formula & symmetry & system & theory & remark & result \\
\hline
La$_2$AsTe & #166 & spin-orbit: if heavy & the Boltzmann equation for a metal (r²SCAN, scaled by Ziman's formula, with PBEsol's spin-orbit correction) & - & phonon-limited resistivity at 77 K from the Ziman formula (r2SCAN, including any spin-orbit correction) 5.44 μΩ-cm \\
ZnSb2 & P21/c & temperature: 300 & r²SCAN & - & lattice thermal conductivity along the c axis at room temperature (BTE, r2SCAN) 8.56 W/m·K \\
Cs$_2$Rb$_4$Mn$_2$O$_5$ & #136 & (1 0 1) facet & r²SCAN+U & - & surface energy σ 0.28 J m⁻² \\
BePO$_2$N & #9 & (0 1 0) facet & r²SCAN & - & surface energy σ 1.55 J m⁻² \\
Al$_2$TeO$_6$ & #162 & - & r²SCAN with the gap of HSE06, with independent particles & - & maximum principal long-wavelength index of refraction 1.89; effective single-oscillator energy 10.8 eV \\
TiSb2O5 & C2/c & (310) surface & r²SCAN+rVV10 & - & surface energy σ 0.40 J m⁻² \\
NaMg$_2$AlSe$_4$ & #31 & - & r²SCAN & - & r2SCAN electronic dielectric constant 4.18 \\
PbW$_4$O$_{12}$ & #229 & - & r²SCAN & - & mean atomic volume 13.4 Å³/atom \\
BaHgCdSb₂ & Pnma, #62 & temperature: 600, bands: hse06, carriers: electrons, doping: 19 & strained cells' stresses (r²SCAN+rVV10) & - & longitudinal modulus used as AMSET input 67 GPa \\
GaSiS & R-3m & - & r²SCAN+D4 & - & magnetic moment per atom 0.00 μB/atom \\
NbVP$_4$ & #8 & - & r²SCAN, with independent particles & - & extinction coefficient κ of the film at a wavelength of 365 nm 2.44; refractive index n of the film at 365 nm 4.19 \\
SrPb(BO$_3$)$_2$ & #148 & - & HSE & - & computed VBM–CBM gap 3.63 eV \\
Ti$_2$TcRu & #225 & - & r²SCAN & - & mean atomic volume 14.6 Å³/atom \\
Ta$_2$CS$_2$ & #156 & - & HSE06+D3 & - & D$_{calc}$ 9.80 g/cm³; ΔE vs. competing phases -33 meV/atom \\
La$_4$Bi$_2$Mn$_2$O$_4$Te & #139 & temperature: 300 & r²SCAN & without scattering by spins & lattice thermal conductivity along the most conductive direction at room temperature (BTE, r2SCAN) 5.09 W/m·K; directionally averaged lattice thermal conductivity κ$_l$ at room temperature for a monoisotopic composition (Peierls–Boltzmann equation, r2SCAN) 3.93 W/m·K; κ$_L$ along a at room temperature (BTE, r2SCAN) 5.09 W/m·K; κ$_L$ along b at room temperature (r2SCAN, phonon BTE) 5.09 W/m·K; lattice thermal conductivity along the c axis at room temperature (BTE, r2SCAN) 1.54 W/m·K \\
NiPd$_4$O$_5$ & #40 & - & r²SCAN+U & - & highest magnetic moment on any atom 1.59 μ_B; J$_s$ 0.00 T; E(lowest non-FM order) − E(FM) -4 meV per magnetic atom \\
Cs5SnBi2P & P21/c & temperature: 300 & Boltzmann equation in r²SCAN+rVV10 & - & isotropically averaged lattice contribution to the thermal conductivity at room temperature (vdW-corrected r2SCAN) 0.25 W/m·K; worst-direction phonon thermal conductivity k$_{ph}$ at room temperature (Boltzmann transport, r2SCAN) 0.21 W/m·K; max/min LTC anisotropy at room temperature (DFT-r2SCAN + BTE) 1.25; ⟨Γ/ω⟩ (phonon BTE, r2SCAN, 300 K) 5.77 %; Wigner coherence term as a fraction of the total lattice thermal conductivity at room temperature (r2SCAN, Boltzmann transport) 49.90 % \\
CaPt$_3$O$_6$ & #71 & (0 3 1) facet & r²SCAN & - & surface energy σ 1.24 J m⁻² \\
Li$_2$FeRhO$_4$ & #10 & - & r²SCAN+U & - & elastic shear modulus 66 GPa; elastic modulus (E) 170 GPa \\
Sr$_8$Zr$_2$Ta$_{19}$Fe$_{19}$Co$_2$Sb$_{21}$S$_8$ & #156 & - & r²SCAN & the magnetic order is undecided & magnitude of the spin polarisation P at the Fermi energy 28 % \\
zincblende Sn$_{0.5}$Ge$_{0.5}$ & - & - & HSE06 with spin-orbit coupling & - & signed inversion gap at the HSE06 level (positive if normal, negative if inverted) -0.30 eV; HSE06 band gap including spin–orbit coupling 0.00 eV; topologically nontrivial band gap calculated with HSE06 0.00 eV \\
ZnMn$_2$WN$_4$ & #31 & temperature: 300 & HSE & - & HSE06-BTE ratio of four-phonon to total scattering for heat-conducting modes at room temperature 7.7 %; phonon mean free path at which the normalized cumulative κ$_L$ reaches 0.5 (BTE with HSE06, T = 300 K) 142.7 nm \\
MgBeTe$_2$ & #122 & - & r²SCAN+rVV10 & - & D$_{calc}$ 4.37 g/cm³; ΔE vs. competing phases 38 meV/atom; E$_{coh}$ per atom 3.38 eV per atom \\
YMgO$_2$F & #160 & temperature: 300 & r²SCAN & - & lattice thermal conductivity along the most conductive direction at room temperature (BTE, r2SCAN) 15.99 W/m·K; directionally averaged lattice thermal conductivity κ$_l$ at room temperature for a monoisotopic composition (Peierls–Boltzmann equation, r2SCAN) 15.27 W/m·K; r2SCAN BTE 4ph share of heat-carrying phonon scattering at room temperature 5.0 %; κ-weighted median phonon MFP (r2SCAN, BTE, 300 K) 47.2 nm; κ$_L$ along a at room temperature (BTE, r2SCAN) 15.99 W/m·K; κ$_L$ along b at room temperature (r2SCAN, phonon BTE) 15.99 W/m·K \\
Si$_3$P$_2$ & #12 & - & HSE & - & mean atomic volume 22.8 Å³/atom \\
Tl2GeS4 & C2/m & - & r²SCAN+rVV10 & - & computed direct band gap 2.14 eV \\
TiV$_2$B$_4$ & #71 & (1 2 1) facet & r²SCAN & - & vacuum work function 4.57 eV \\
Pb$_4$Lu$_2$O$_7$ & #111 & - & r²SCAN & - & D$_{calc}$ 8.80 g/cm³; ΔE vs. competing phases 118 meV/atom; E$_{coh}$ per atom 5.20 eV per atom \\
ordered Sn$_{0.5}$Ge$_{0.5}$Te & #26 & - & r²SCAN & - & B$_0$ 19 GPa \\
MgNi$_3$O$_4$ & #123 & (0 0 1) facet & r²SCAN+U & - & surface energy σ 1.10 J m⁻² \\
BaWNF5 & Cm & - & HSE & - & electronic contribution to the dielectric constant 2.54; minimum optical phonon frequency at q = 0 38 cm⁻¹; highest Γ-point phonon frequency including LO–TO splitting 1155 cm⁻¹ \\
HgGa$_2$SiAs$_4$ & #121 & temperature: 300, grain: 50 & Boltzmann equation in PET-MAD, on a structure that the potential relaxed and DFT didn't & - & direction-averaged κ$_L$ for 50 nm grains at room temperature from the phonon BTE with an MLIP 3.34 W/m·K \\